Simulation summary

SiSn (Cm), at 1.5 GPa
functional: HSEsol
remark: doubtful
calculated min. direct gap: 0.491 eV

Y<sub>2</sub>H<sub>2</sub>Te<sub>3</sub>Se (Pm)
functional: GLLB-SC
calculated E<sub>gap</sub>: 1.7 eV

BaSi6N8O (Imm2), -3.6% biaxial strain in the (001) plane
functional: r2SCAN meta-GGA
static relative permittivity: 11

ordered Si<sub>0.125</sub>Ge<sub>0.875</sub> (R3)
functional: WC
N(E) within ~0.2 eV of E<sub>F</sub>: 0.218 states/eV per atom

ordered K<sub>0.25</sub>Rb<sub>0.75</sub>SrAs (I4mm)
functional: r2SCAN meta-GGA
CBM effective mass: 0.25 m_0

RuAsTe (P2<sub>1</sub>/c), applied [100]–[010] shear of +3.6%
functional: HSE06 hybrid DFT
remark: without LO-TO splitting
highest phonon wavenumber at q = 0 (without LO–TO splitting): 318 cm^-1

MgZnGa (F-43m)
functional: PET-OMAD-S (machine-learned potential)
B<sub>0</sub>: 57 GPa

ordered AlAs<sub>0.6</sub>Sb<sub>0.4</sub> (Imm2)
functional: r2SCAN meta-GGA
directionally averaged hole effective mass (harmonic mean): 0.314 m_0

EuTi<sub>2</sub>Ir<sub>2</sub> (I4/mmm), lattice parameters set to CaTi<sub>2</sub>Ir<sub>2</sub> values
functional: PBEsol+U
N(E) within ~0.2 eV of E<sub>F</sub>: 0.858 states/eV per atom
spin polarisation in the vicinity of the Fermi level: 14.37 %
largest local magnetic moment (spin contribution): 6.706 Bohr magnetons

SrPbCu<sub>2</sub>P<sub>2</sub> (P-3m1)
functional: PET-OMat-S (machine-learned potential)
remark: without LO-TO splitting
highest phonon wavenumber at q = 0 (without LO–TO splitting): 272 cm^-1

Ga<sub>3</sub>P<sub>2</sub>Sb (P-4m2), lattice parameters set to Al<sub>3</sub>P<sub>2</sub>Sb values
functional: HSE06 hybrid DFT
softest optical mode frequency at q = 0 (negative if unstable): 48.46 cm^-1

Ta<sub>2</sub>Nb<sub>2</sub>Pt (Cm)
functional: HISS
average volume per atom: 17 Å^3/atom

PtAgCu2 (P4mm), on the lattice of NiAgCu2
functional: vdW-DF2
remark: doubtful: it relaxed to a cell whose proportions differ from the given one's by over 8%
calculated E<sub>gap</sub>: 0.0 eV

IrPt<sub>2</sub>Sn (P4/mmm)
functional: HSE06 hybrid DFT
formation energy per atom: -0.4 eV atom⁻¹

RbTaF<sub>6</sub> (Fm-3m), -1% strain applied along the [001] axis
functional: SG4
average volume per atom: 26 Å^3/atom

Ti<sub>2</sub>ZnGe (I4/mmm)
functional: DFT (PBEsol)
Debye temperature (elastic): 443.9 K